formula & symmetry & case & method & result \\
\hline
C6H4Br2O2S & Cc & - & r²SCAN+rVV10 & effective mass of electrons 1.60 mₑ \\
Hf6FeBi2 & P-62m & - & DFT (r2SCAN) & density of states at the Fermi level 0.59 per eV per atom \\
YInO3 & Pnma & - & DFT (r2SCAN) & Y 4d electron count per atom (filled states) 1.2; VBM-referenced center of mass of the occupied Y 4d partial DOS -2.39 eV; In 5s electron count per atom (filled states) 0.5; VBM-referenced center of mass of the occupied In 5s partial DOS -4.83 eV; In 5p electron count per atom (filled states) 0.7; VBM-referenced center of mass of the occupied In 5p partial DOS -2.88 eV \\
GdYbSe3 & Cmcm & 155Gd Mössbauer parameters & r²SCAN+rVV10 & Gd isomer shift relative to the SmPd3 source 0.60 mm/s; signed quadrupole coupling constant (QCC) of Gd -4.63 mm/s; Gd-site V_zz -10.5 ×10²¹ V/m²; EFG asymmetry parameter η at the Gd site 0.86 \\
Hf2Be2Tl & Cmmm & - & DFT (r2SCAN) & real part of the dielectric constant at a wavelength of 633 nm 3.9; imaginary dielectric function ε_2(633 nm) 18 \\
TlAl(BO3)2 & R-3 & - & DFT (r2SCAN) & calculated lowest direct bandgap including spin-orbit interaction 3.15 eV \\
BaCoO2Br & Cmcm & - & r²SCAN+U & volume per atom 22.0 A^3/atom \\
C2H14N2O6P2 & P2_1/c & - & r²SCAN+rVV10 & m_e* (DOS) 1.1 mₑ; effective density of states in the conduction band at 300 K 2.9e+19 per cm³; energy of the next conduction band above the lowest one 0.11 eV; effective mass of a hole (m*_h) 7.9 mₑ; valence band DOS mass 11 mₑ; effective DOS N_v (T = 300 K) 9e+20 per cm³ \\